Compound	Space group	Theory	Remark	Mixing energy relative to Ba3SrTa2O9 and Ca3SrTa2O9 in the P63/m structure [meV per atom]
Ba3Ca3Sr2Ta4O18	P-6	r2SCAN+D3(BJ)	doubtful: the cell and its end members may not have kept one structure	33.94